Computed values

Formula & Symmetry & Case & lab value & Method & Remark & Result \\
\hline
unsupported 6-cation-layer HfO2 (001) slab cleaved from the tetragonal P42/nmc phase & - & orientation given for a 3.6 × 3.6 × 5.2 Å bulk cell, each surface carrying 4 adsorbed H2O per 25 Å² & - & one-shot HSE06 on r2SCAN+rVV10 orbitals and geometries & the same calculation in r2SCAN+rVV10 missed its lab check; it may have no barrier to the lower form; only metastable & specific surface energy (mean of both faces, relative to the crystal and free H2O at 0 K) -0.45 J/m2 \\
Co & Fm-3m & (557) surface, unreconstructed, vicinal to (111) & Co (Fm-3m): mean surface energy 2.282 J/m² (high temperature, near melting point) & r2SCAN+rVV10 on rescaled PBEsol geometries & not checked against measurements & specific surface energy 2.88 J/m2 \\
unsupported (-101) nanosheet comprising 8 cationic layers of m-ZrO2 (P21/c) & - & 35 Å² surface cell, 3 NH3 added to each of the top and bottom faces & - & LDA on r2SCAN+rVV10 geometries & not checked against measurements & specific surface energy (mean of both faces, relative to the crystal and free NH3 at 0 K) -0.03 J/m2; ΔE vs. bulk m-phase (P21/c) and free NH3 at 0 K -8.2 meV per cation \\
freestanding (010)-oriented Hf0.5Zr0.5O2 thin film 6 cation layers thick, cut from the ferroelectric orthorhombic Pca2_1 phase & - & P ∥ c, alternating Hf/Zr planes, ε_biaxial = -3%, clean & - & PBEsol on r2SCAN+rVV10 geometries & not checked against measurements; it may have no barrier to the lower form; only metastable & specific surface energy (mean of both faces, relative to the equally strained crystal) 1.87 J/m2; excess energy over the strain-free bulk monoclinic polymorph (P21/c) 612.5 meV per cation; absolute electrostatic potential energy difference between the vacuum regions on either side of the slab 0.02 eV \\
freestanding (111) film of cubic-phase CeO2 (fluorite, space group Fm-3m) with a thickness of 5 cation layers & - & with 3 NH in place of 3 O per face in a 51 Å² surface unit cell & - & one-shot HSE06 on r2SCAN+rVV10 orbitals and geometries & not checked against measurements & specific surface energy (mean of both faces, relative to the crystal and free NH3 and H2O at 0 K) 2.03 J/m2; energy relative to the bulk cubic (fluorite, Fm-3m) phase and free NH3 and H2O at 0 K 645.2 meV per cation; reaction energy relative to the bare film per O replaced by NH, with NH3 consumed and H2O released (negative if favorable) 1.298 eV \\
free-standing La2O3 (0001) thin film of 4 cation layers (hexagonal, P-3m1) & - & planes indexed in a 3.9 × 3.9 × 6.1 Å lattice, (2×2) surface mesh, loading of 1 H2O/53 Å² on each face & - & PBEsol on r2SCAN+rVV10 geometries & the same calculation in r2SCAN+rVV10 missed its lab check; it may have no barrier to the lower form; only metastable & specific surface energy (mean of both faces, relative to the crystal and free H2O at 0 K) 0.54 J/m2; adsorption energy per H2O relative to the bare film (negative if favorable) -0.863 eV \\
a free-standing (110) film of 10 cation layers cut from rock salt (Fm-3m) AlN & - & 2×2 cell, with 2 H2O taken up on each face per 46 Å² cell & - & r2SCAN+rVV10 & this method missed its lab check & specific surface energy (mean of both faces, relative to the crystal and free H2O at 0 K) 0.48 J/m2; adsorption energy per H2O relative to the bare film (negative if favorable) -4.777 eV \\
a free-standing (110) film of 4 cation layers cut from rutile (P42/mnm) GeO2 & - & 2×1 cell, with 1 × (O replaced by 2 Cl) on each face per 36 Å² cell & - & r2SCAN on r2SCAN+rVV10 geometries & not checked against measurements & specific surface energy (mean of both faces, relative to the crystal and free HCl and H2O at 0 K) 0.68 J/m2; energy above bulk rutile (P42/mnm) plus free HCl and H2O at 0 K 190.2 meV per cation; total-energy change per oxygen atom of the bare film replaced by 2 Cl, with uptake of HCl and release of H2O (exothermic if negative) -1.065 eV; absolute electrostatic potential energy difference between the vacuum regions on either side of the slab 0.00 eV \\
W & No. 229 & (433) facet, non-reconstructed, misoriented from the (211) plane & W (Im-3m): mean surface energy 2.9 J/m² (crystal-vapour) & LDA on rescaled PBEsol geometries & not checked against measurements & specific surface energy 4.00 J/m2 \\